* homogeneous gas-phase protolytic reaction between NbH2Cl3 and H2 producing NbH3Cl2 and HCl: ωB97X-D3(BJ) length of the newly formed Nb–H bond in the first product 1.70 Å, Mayer bond order of the new Nb-H bond in the first product 0.94, Hirshfeld stockholder charge on the first product's niobium atom 0.62 e, new H–Cl bond length in the second product 1.28 Å, Mayer bond order (MBO) of the newly formed H–Cl bond in the second product 0.99